At the r2SCAN+rVV10 level, amorphous Ga₅Ge₁₈Te₇₇ (remark: a learned potential made the glass; this method failed its lab check; its conductivities tend to be low) shows an Allen-Feldman thermal conductivity at 600 K of 0.129 W/(m K). At the DFT-HSE06 level, Ge on Y's site in amorphous Y2O3 (mean over sites) (remark: this method missed its lab check; a learned potential made the glass) shows a vertical charge transition level above the VBM, charge 0 to +1 of 1.09 eV, a vertical defect level below E_c, charge state 0 to +1 of 4.07 eV, a vertical charge transition level above the VBM, charge 0 to -1 of 4.02 eV, a vertical defect level below E_c, charge state 0 to -1 of 1.13 eV, a vertical charge transition level above the VBM, charge -1 to 0 of 0.86 eV and a vertical defect level below E_c, charge state -1 to 0 of 4.29 eV. According to r2SCAN with HSE06's shift, amorphous As₃₀Ge₃₆Se₃₄ (remark: a learned potential made the glass; this method failed a lab check: Tauc gap, between like materials) has a computed Tauc-plot optical bandgap of 0.868 eV. At the r2SCAN+rVV10 level, amorphous Zn78Si22 oxide (remark: a learned potential made the glass; this method failed its lab check; its conductivities tend to be low) shows an Allen-Feldman thermal conductivity at 600 K of 0.768 W/(m K).